First-principles data

DFT-r2SCAN predicts that tetragonal Pb₄MgS₅ (I4) has a hole effective mass m_h* harmonically averaged over directions of 0.340 m₀.
DFT-r2SCAN gives substitutional P on the Se site (PSe) (site 1 of 6) in monoclinic CdZn₅Se₆ (Cm) (1-in-18 replacement) a lattice parameter a of 15.07 Å, a b of 4.014 Å, a unit-cell edge length c of 9.689 Å, an average of the 4 shortest interatomic distances from the doping site of 2.322 Å and a per-atom volume change ΔV/V_0 of -0.890 %.
DFT-PBEsol predicts that trigonal WAlN₂ (P3m1) has a N(E) within ~0.4 eV of E_F of 0.249 states/eV per atom.
DFT-r2SCAN predicts that monoclinic Ga₂Al₃AsSb₄ (Cm) (remark: doubtful) has a conduction-band effective mass of 0.09 m₀.
r²SCAN+SOC predicts that substitutional Hf on the Y site (HfY) in tetragonal Y₂BiO₂ (I4/mmm) (10% Hf doping) has a N(E) within ~0.4 eV of E_F of 0.123 states/eV per atom.
DFT-HSE06 gives monoclinic BaSbAsP (C2) a computed band gap E_g of 0.00 eV.
PET-MAD-S 1.6 (machine-learned potential) gives orthorhombic Cs₂PdS₂ (Cmc2₁) a formation energy of -1.05 eV per atom.
DFT-r2SCAN predicts that substitutional Cu on the Pd site (CuPd) (next to 8 Pd and 4 W) in tetragonal WPd₇ (I4/mmm) (3.57% Cu doping) has a N(E) within ~0.4 eV of E_F of 0.769 states/eV per atom.
DFT-r2SCAN predicts that neutral antisite Sn on the Zn sublattice (SnZn) (site 2 of 3) in rhombohedral CdZn₃SnO₆ (R3m) (33 atoms/cell) has an average nearest-neighbor outward relaxation at the defect site of -0.078 Å and a largest displacement of a host atom of 0.747 Å.
DFT-HSE06 predicts that the (001) surface plane of orthorhombic Ru₄Ni (Immm) (6.5 Å thick film) has a vacuum work function of 4.20 eV.
AM05 gives rhombohedral Sr₂RuGa (R3m) a N(E) within ~0.4 eV of E_F of 0.705 states/eV per atom.
DFT-HSE06 gives substitutional As on the Sn site (AsSn) (site 1 of 6) in monoclinic Sn₃Ge₂ (C2) (1-in-18 replacement) an energy of substitution of 0.32 eV.
PET-OMat-S (machine-learned potential) gives Ni substituting for Rh in Mn3RhN (P-4m2) (1 in 8) (remark: doubtful) an energy of substitution of 0.43 eV.
vdW-DF-C09 gives the (110) surface of V4MoPt5 (P4/mmm) (7.6 Å film) (remark: doubtful: it includes the strain energy of another functional's geometry) a surface formation energy of 3.32 J/m².
DFT-HSE06 predicts that Ge substituting for Al (site 2 of 3) in Ti4MoAl3 (P4/mmm) (1 in 12) has a N(E) within ~0.4 eV of E_F of 0.538 states/eV per atom.
B3PW91 predicts that substitutional In on the Ge site (InGe) (6-fold site) in orthorhombic CaGe₂O₅ (1-in-8 replacement) has a computed maximum gap around the Fermi energy of 3.378 eV, a total magnetic moment per cell of 1 μ_B and a largest atomic spin magnetic moment of 0.279 μ_B.
DFT-PBEsol predicts that neutral antisite As on the Ga sublattice (AsGa) (site 1 of 2) in monoclinic In₂Ga₂N₃As (Cm) (32-atom supercell, referenced to the pure elements) has a formation energy E_f of 2.71 eV.
WC predicts that the (110) surface plane of cubic AgInSn (F4̄3m) (7.0 Å thick film) has a surface formation energy of 0.72 J/m².
r²SCAN+D3(BJ)+SOC gives neutral interstitial Ag (Agᵢ) in monoclinic LaAg₈Zn₄ (C2/m) (26 atoms/cell) a N(E) within ~0.4 eV of E_F of 0.352 states/eV per atom.
WC predicts that a neutral Ni vacancy (site 1 of 2) in Ni2AgCuAl6 (P3m1) (40-atom cell, from the pure elements) (remark: doubtful: it includes the strain energy of another functional's geometry) has a formation energy E_f of 1.96 eV.
DFT-HSE06 predicts that the (100) surface of Ca2AsH (P4/nmm) (8.7 Å film) has a VBM depth below vacuum of 3.28 eV.
MACE-MPA-0+D3(BJ) (machine-learned potential) gives Cu3AgHg2Si2Se4Te4 (C2) a G_VRH of 13.95 GPa, a VRH Young's modulus of 38.41 GPa, a Γ-point frequency of the computational cell's topmost phonon branch of 343.8 cm^-1, a mixing energy relative to Cu₂HgSiSe₂Te₂ and Ag₂HgSiSe₂Te₂ in the Aem2 structure of 9.415 meV atom⁻¹, a ν_VRH of 0.376 and a longitudinal wave speed c_L in a polycrystal of 3.329 km/s.
DFT-PBEsol gives substitutional Zn on the Cd site (ZnCd) (3-fold site) in rhombohedral KCd₄P₃ (R3̄m) (1-in-16 replacement) an energy of substitution of -0.18 eV.
rVV10 predicts that a 2D form of monoclinic HfZrS₂Se₂ (C2/m) (2-layer slab) has a CBM depth below vacuum of 5.28 eV.
mBEEF predicts that a (110) film of Ti2MoAl (about 14 Å thick, with W for the outermost Ti) has a N(E) within ~0.2 eV of E_F of 0.636 states/eV per atom.
DFT-PBEsol gives the (010) surface of Bi3AsSe2 (C2/c) (20.7 Å film) a vacuum work function of 3.94 eV.
DFT-HSE06 predicts that V8Pd (I4/mmm) has an atomic volume of 13.2 A^3/atom.
DFT-PBEsol predicts that tetragonal TlGa₃S₄ (I422) has an atomic volume of 21.5 A^3/atom.
DFT-HSE06 predicts that substitutional Ca on the Y site (CaY) (next to 6 Zn) in hexagonal YZnSn (P6₃/mmc) (1-in-12 replacement) has a N(E) within ~0.4 eV of E_F of 0.122 states/eV per atom.
DFT-HSE06 gives the (100) surface of Ta2NbW5 (I4/mmm) (11.3 Å film) (remark: doubtful) a N(E) within ~0.2 eV of E_F of 0.498 states/eV per atom.
PET-MAD-S 1.6 (machine-learned potential) predicts that the (001) surface plane of cubic Pd₄Al (P2₁3) (9.9 Å thick film) has a surface formation energy of 1.71 J/m².
DFT-r2SCAN predicts that the (110) surface plane of tetragonal V₄Fe₅Al (P4/mmm) (8.0 Å thick film) (remark: doubtful) has an average nearest-neighbor distance of 2.459 Å, a film thickness t from the outermost nuclear positions of 6.672 Å and a shortest interatomic contact of 2.414 Å.